Simulation summary

PBE+D3(BJ) predicts that fcc Ca (space group Fm-3m) has a near-Fermi-level density of states (DOS, window half-width ≈ 0.2 eV) of 1.279 states/eV per atom and a Fermi-surface average of vF of 3.622 10⁵ m/s.

PBEsol predicts that PtNiSi2 (space group P4mm) has a near-Fermi-level density of states (DOS, window half-width ≈ 0.2 eV) of 0.249 states/eV per atom and a Fermi-surface average of vF of 5.771 10⁵ m/s.

PBE gives a pyrite-type palladium diantimonide(001) slab (13.1 Å film) a near-Fermi-level density of states (DOS, window half-width ≈ 0.2 eV) of 0.344 states/eV per atom.

LDA gives a (11-20) film of HgIn (about 7 Å thick, with Pb for the outermost Hg) (remark: doubtful) a near-Fermi-level density of states (DOS, window half-width ≈ 0.2 eV) of 0.423 states/eV per atom.

PBEsol gives a Cr2In(110) slab (space group I4/mmm) (4.3 Å film) a near-Fermi-level density of states (DOS, window half-width ≈ 0.2 eV) of 1.023 states/eV per atom.

PBEsol predicts that a TaWSi4(010) slab (space group Cmmm) (16.0 Å film) has a near-Fermi-level density of states (DOS, window half-width ≈ 0.2 eV) of 0.366 states/eV per atom.

PBE predicts that the (10-10) surface of Li5Mg (space group P-62m) (4.6 Å film) has a near-Fermi-level density of states (DOS, window half-width ≈ 0.2 eV) of 0.577 states/eV per atom.

LDA gives a Li2PdGa(110) slab (space group F-43m) (6.4 Å film) a near-Fermi-level density of states (DOS, window half-width ≈ 0.2 eV) of 0.500 states/eV per atom.

PBE gives the (11-20) surface of Cu2CdSn (space group P-6m2) (8.4 Å film) a near-Fermi-level density of states (DOS, window half-width ≈ 0.2 eV) of 0.491 states/eV per atom.

revPBE gives an orthorhombic tungsten diphosphide(010) slab (5.5 Å film) a near-Fermi-level density of states (DOS, window half-width ≈ 0.2 eV) of 0.753 states/eV per atom.

PBEsol predicts that a (100) film of ThAgPO (about 8 Å thick (on the ordered crystal's own axes), with Sn for the outermost Th) has a near-Fermi-level density of states (DOS, window half-width ≈ 0.2 eV) of 0.608 states/eV per atom.

r2SCAN+rVV10 gives the (010) surface of Ta2W2Mo (space group Cm) (4.5 Å film) a near-Fermi-level density of states (DOS, window half-width ≈ 0.2 eV) of 1.184 states/eV per atom.

optB88-vdW predicts that a MoSiC2(11-20) slab (space group P63mc) (4.7 Å film) has a near-Fermi-level density of states (DOS, window half-width ≈ 0.2 eV) of 0.398 states/eV per atom.

LDA gives a Ti3AgS3(0001) slab (space group P63/mmc) (11.2 Å film) a near-Fermi-level density of states (DOS, window half-width ≈ 0.2 eV) of 1.008 states/eV per atom.

PBEsol gives CoAg (space group R-3m) a near-Fermi-level density of states (DOS, window half-width ≈ 0.2 eV) of 1.113 states/eV per atom, a Fermi-surface average of vF of 3.230 10⁵ m/s, a spin polarisation near the Fermi level of -74.24 % and a maximum site-projected spin moment of 1.747 Bohr magnetons.

rev-vdW-DF2 gives an YAuPb(110) slab (space group F-43m) (11.9 Å film) a near-Fermi-level density of states (DOS, window half-width ≈ 0.2 eV) of 0.479 states/eV per atom.

PBE gives hexagonal FeSe (space group P63/mmc) a near-Fermi-level density of states (DOS, window half-width ≈ 0.2 eV) of 1.106 states/eV per atom, a Fermi-surface average of vF of 2.981 10⁵ m/s, a spin polarisation near the Fermi level of -42.99 % and a maximum site-projected spin moment of 2.287 Bohr magnetons.

r2SCAN+D4 gives a (001) film of CaSi (calcium monosilicide) (about 10 Å thick, with Ba for the outermost Ca) (remark: doubtful) a near-Fermi-level density of states (DOS, window half-width ≈ 0.2 eV) of 0.290 states/eV per atom.

PBEsol gives an YPtCd(110) slab (space group I4mm) (10.3 Å film) a near-Fermi-level density of states (DOS, window half-width ≈ 0.2 eV) of 0.482 states/eV per atom.

PBE gives a NaCl-type indium monotelluride(001) slab (9.4 Å film) a near-Fermi-level density of states (DOS, window half-width ≈ 0.2 eV) of 0.430 states/eV per atom.

PBE+D3(BJ) predicts that a sheet of HfTe2 (space group P-3m1) (3 layers) has a near-Fermi-level density of states (DOS, window half-width ≈ 0.2 eV) of 0.278 states/eV per atom.

PBEsol gives a Ti2TaMo3(010) slab (space group Cmmm) (9.2 Å film) a near-Fermi-level density of states (DOS, window half-width ≈ 0.2 eV) of 1.057 states/eV per atom.

PBEsol predicts that a (100) film of RuNi (about 8 Å thick ({111} on the underlying cubic axes), with Co for the outermost Ni) has a near-Fermi-level density of states (DOS, window half-width ≈ 0.2 eV) of 1.407 states/eV per atom, a spin polarisation near the Fermi level of -22.80 % and a maximum site-projected spin moment of 1.548 Bohr magnetons.

WC predicts that the (010) surface of WMo (space group Cmmm) (9.0 Å film) has a near-Fermi-level density of states (DOS, window half-width ≈ 0.2 eV) of 0.834 states/eV per atom.